DFT results

[r2SCAN meta-GGA] tetragonal Rh3ScLa2Ge4 (space group P-4m2, no. 115): interband contribution to ε2 at 3 eV = 10, interband contribution to ε2 at 5 eV = 7.8
[r2SCAN meta-GGA] cubic Zn13Eu (space group Fm-3c, no. 226): interband contribution to ε2 at 0.5 eV = 57, interband contribution to ε2 at 0.75 eV = 46, interband contribution to ε2 at 1 eV = 52, interband contribution to ε2 at 1.25 eV = 59, interband contribution to ε2 at 1.5 eV = 46, interband contribution to ε2 at 2 eV = 41